DFT results

[r²SCAN] Sr₂Au₄In₃Bi (P4̄m2): plasma frequency = 4.41 eV, rms Fermi velocity = 6.38 ×10⁵ m/s, resistivity times mean free path = 17.0 ×10⁻¹⁶ Ω m², lowest plasma frequency = 2.69 eV, highest plasma frequency = 5.05 eV, resistivity times mean free path along best axis = 13.2 ×10⁻¹⁶ Ω m²
[r²SCAN] In2Ga6Sn (P-3m1): plasma frequency = 6.55 eV, rms Fermi velocity = 10.2 ×10⁵ m/s, resistivity times mean free path = 12.4 ×10⁻¹⁶ Ω m², lowest plasma frequency = 5.98 eV, highest plasma frequency = 6.82 eV, resistivity times mean free path along best axis = 11.6 ×10⁻¹⁶ Ω m²
[r²SCAN] LaRh2Al5 (Immm): plasma frequency = 4.83 eV, rms Fermi velocity = 6.29 ×10⁵ m/s, resistivity times mean free path = 14.0 ×10⁻¹⁶ Ω m², lowest plasma frequency = 3.65 eV, highest plasma frequency = 5.45 eV, resistivity times mean free path along best axis = 10.9 ×10⁻¹⁶ Ω m²
[r²SCAN] Ca₃Ni₄Ga₄ (I4̄3m): plasma frequency = 2.89 eV, rms Fermi velocity = 3.81 ×10⁵ m/s, resistivity times mean free path = 23.2 ×10⁻¹⁶ Ω m²
[r²SCAN] YbPdAuSi₂ (I4̄m2): plasma frequency = 4.90 eV, rms Fermi velocity = 5.27 ×10⁵ m/s, resistivity times mean free path = 11.3 ×10⁻¹⁶ Ω m², lowest plasma frequency = 4.65 eV, highest plasma frequency = 5.35 eV, resistivity times mean free path along best axis = 8.66 ×10⁻¹⁶ Ω m²
[r²SCAN] Cu₂PSe₄ (I4̄2m): plasma frequency = 2.37 eV, rms Fermi velocity = 2.16 ×10⁵ m/s, resistivity times mean free path = 20.6 ×10⁻¹⁶ Ω m², lowest plasma frequency = 2.31 eV, highest plasma frequency = 2.39 eV, resistivity times mean free path along best axis = 20.2 ×10⁻¹⁶ Ω m²
[r2SCAN+rVV10] Ba₂Sr₄Bi₃F₂ (I4/mmm): plasma frequency = 1.49 eV, rms Fermi velocity = 2.38 ×10⁵ m/s, resistivity times mean free path = 59.8 ×10⁻¹⁶ Ω m², lowest plasma frequency = 0.47 eV, highest plasma frequency = 1.80 eV, resistivity times mean free path along best axis = 41.3 ×10⁻¹⁶ Ω m²
[r²SCAN] YPd3As2 (C2/m): plasma frequency = 2.51 eV, rms Fermi velocity = 3.15 ×10⁵ m/s, resistivity times mean free path = 26.7 ×10⁻¹⁶ Ω m², lowest plasma frequency = 1.94 eV, highest plasma frequency = 3.09 eV, resistivity times mean free path along best axis = 19.8 ×10⁻¹⁶ Ω m²
[r²SCAN] Ca₂Ni₄SnSb₃ (P4̄m2): plasma frequency = 4.52 eV, rms Fermi velocity = 5.49 ×10⁵ m/s, resistivity times mean free path = 13.6 ×10⁻¹⁶ Ω m², lowest plasma frequency = 3.73 eV, highest plasma frequency = 4.86 eV, resistivity times mean free path along best axis = 11.8 ×10⁻¹⁶ Ω m²
[r²SCAN] Nb₂Ga₃Al₄ (C2/m): plasma frequency = 2.69 eV, rms Fermi velocity = 3.52 ×10⁵ m/s, resistivity times mean free path = 26.1 ×10⁻¹⁶ Ω m², lowest plasma frequency = 2.56 eV, highest plasma frequency = 2.89 eV, resistivity times mean free path along best axis = 21.7 ×10⁻¹⁶ Ω m²
[r²SCAN] Cu6AuZn5 (Immm): plasma frequency = 7.75 eV, rms Fermi velocity = 11.0 ×10⁵ m/s, resistivity times mean free path = 9.39 ×10⁻¹⁶ Ω m², lowest plasma frequency = 7.29 eV, highest plasma frequency = 8.40 eV, resistivity times mean free path along best axis = 8.20 ×10⁻¹⁶ Ω m²
[r²SCAN] Ba₃LaTi₂O₉ (P3̄m1): plasma frequency = 1.12 eV, rms Fermi velocity = 1.45 ×10⁵ m/s, resistivity times mean free path = 59.2 ×10⁻¹⁶ Ω m², lowest plasma frequency = 0.24 eV, highest plasma frequency = 1.36 eV, resistivity times mean free path along best axis = 40.2 ×10⁻¹⁶ Ω m²
[r2SCAN+U] TlNiAtO₆ (P312): plasma frequency = 1.23 eV, rms Fermi velocity = 2.33 ×10⁵ m/s, resistivity times mean free path = 111 ×10⁻¹⁶ Ω m², lowest plasma frequency = 1.20 eV, highest plasma frequency = 1.27 eV, resistivity times mean free path along best axis = 106 ×10⁻¹⁶ Ω m²
[r²SCAN] La₂Pd₁₂As₇ (P3̄): plasma frequency = 2.67 eV, rms Fermi velocity = 3.26 ×10⁵ m/s, resistivity times mean free path = 24.4 ×10⁻¹⁶ Ω m², lowest plasma frequency = 2.12 eV, highest plasma frequency = 3.53 eV, resistivity times mean free path along best axis = 14.9 ×10⁻¹⁶ Ω m²
[r²SCAN] GdRuIrSi₂ (I4̄m2): plasma frequency = 4.35 eV, rms Fermi velocity = 6.21 ×10⁵ m/s, resistivity times mean free path = 16.8 ×10⁻¹⁶ Ω m², lowest plasma frequency = 3.74 eV, highest plasma frequency = 5.37 eV, resistivity times mean free path along best axis = 11.2 ×10⁻¹⁶ Ω m²
[r²SCAN] L11 CoPt: plasma frequency = 6.92 eV, rms Fermi velocity = 5.31 ×10⁵ m/s, resistivity times mean free path = 6.54 ×10⁻¹⁶ Ω m², lowest plasma frequency = 5.45 eV, highest plasma frequency = 7.55 eV, resistivity times mean free path along best axis = 5.43 ×10⁻¹⁶ Ω m²
[r²SCAN] Sr₅Pt₂Au (I4/mcm): plasma frequency = 2.33 eV, rms Fermi velocity = 3.26 ×10⁵ m/s, resistivity times mean free path = 31.9 ×10⁻¹⁶ Ω m², lowest plasma frequency = 2.20 eV, highest plasma frequency = 2.56 eV, resistivity times mean free path along best axis = 26.1 ×10⁻¹⁶ Ω m²
[r²SCAN] SrMg2Pt4Ge4 (I-42m): plasma frequency = 3.15 eV, rms Fermi velocity = 4.75 ×10⁵ m/s, resistivity times mean free path = 25.1 ×10⁻¹⁶ Ω m², lowest plasma frequency = 2.94 eV, highest plasma frequency = 3.53 eV, resistivity times mean free path along best axis = 21.0 ×10⁻¹⁶ Ω m²
[r²SCAN] Hf₄N₃ (R3m): plasma frequency = 2.22 eV, rms Fermi velocity = 2.50 ×10⁵ m/s, resistivity times mean free path = 30.0 ×10⁻¹⁶ Ω m², lowest plasma frequency = 2.09 eV, highest plasma frequency = 2.28 eV, resistivity times mean free path along best axis = 28.7 ×10⁻¹⁶ Ω m²
[r²SCAN] Sr6IrAu2 (Pnnm): plasma frequency = 1.91 eV, rms Fermi velocity = 3.17 ×10⁵ m/s, resistivity times mean free path = 46.3 ×10⁻¹⁶ Ω m², lowest plasma frequency = 1.71 eV, highest plasma frequency = 2.11 eV, resistivity times mean free path along best axis = 39.3 ×10⁻¹⁶ Ω m²
[r2SCAN+rVV10] La₄PSe₃ (I4/mmm): plasma frequency = 4.65 eV, rms Fermi velocity = 7.08 ×10⁵ m/s, resistivity times mean free path = 16.6 ×10⁻¹⁶ Ω m², lowest plasma frequency = 4.06 eV, highest plasma frequency = 4.92 eV, resistivity times mean free path along best axis = 15.0 ×10⁻¹⁶ Ω m²
[r²SCAN] Th₂IrAs₂ (P6₃/mmc): plasma frequency = 2.59 eV, rms Fermi velocity = 3.15 ×10⁵ m/s, resistivity times mean free path = 24.2 ×10⁻¹⁶ Ω m², lowest plasma frequency = 2.34 eV, highest plasma frequency = 2.70 eV, resistivity times mean free path along best axis = 21.9 ×10⁻¹⁶ Ω m²
[r2SCAN+U] RbNiTc₂O₈ (C2/m): plasma frequency = 0.55 eV, rms Fermi velocity = 0.96 ×10⁵ m/s, resistivity times mean free path = 170 ×10⁻¹⁶ Ω m², lowest plasma frequency = 0.17 eV, highest plasma frequency = 0.80 eV, resistivity times mean free path along best axis = 84.7 ×10⁻¹⁶ Ω m²
[r²SCAN] Ti₃NiIr₂InAl₂ (Amm2): plasma frequency = 1.39 eV, rms Fermi velocity = 2.48 ×10⁵ m/s, resistivity times mean free path = 65.5 ×10⁻¹⁶ Ω m², lowest plasma frequency = 0.80 eV, highest plasma frequency = 2.08 eV, resistivity times mean free path along best axis = 31.2 ×10⁻¹⁶ Ω m²